DFT results

With LDA, we obtain for CaNiSe2 (Cmcm) (remark: doubtful: it includes the strain energy of another functional's geometry) a ΔH$_f$ of -1.0 eV atom⁻¹.